compound & system & method & remark & O 1s XPS binding energy shift vs. the mean over O atoms in the defect-free film [eV] \\
\hline
amorphous In-Ga-Zn oxide (In:Ga:Zn = 3:1:1) & O atom (neighbours In at 2.09 Å (which has 5 O), In at 2.12 Å (5 O), In at 2.12 Å (5 O); 2.35 Å from the defect) at an O vacancy (charge 0; the missing O was bonded to 3 In and 1 Ga; nearest metals In at 1.7 Å, Ga at 1.7 Å, In at 2.6 Å, In at 2.8 Å and In at 3.5 Å) & LAK ΔSCF on r2SCAN geometries & not checked against measurements; a learned potential made the glass & -0.26 \\